DFT results

Cs$_{3}$LuI$_{3}$Br$_{3}$ (R3m), under 1 GPa by PBEsol => cell volume per atom 45.2 Å³ per atom
G-phase Hf$_{6}$Ni$_{16}$Si$_{7}$ by PBE => cell volume per atom 12.8 Å³ per atom
WMoS$_{2}$Se$_{2}$ (P$\bar{6}$m2), +2% uniaxial deformation along [1$\bar{1}$00] by LDA => cell volume per atom 18.5 Å³ per atom
Sn$_{2}$Ge$_{5}$Si (P3m1) by SevenNet-l3i5 (machine-learned potential) => cell volume per atom 26.2 Å³ per atom
ThOs$_{2}$Ge$_{2}$ (I4/mmm) by r2SCAN+rVV10 => cell volume per atom 18.3 Å³ per atom
Sc4Fe4Ge7 (Fmmm) by PBE => cell volume per atom 15.6 Å³ per atom
Co$_{2}$Au$_{3}$ (R$\bar{3}$m) by EAM (force field) => cell volume per atom 14.7 Å³ per atom
Cd$_{2}$Bi (P6$_{3}$/mmc) by SevenNet-0 (machine-learned potential) => cell volume per atom 27.2 Å³ per atom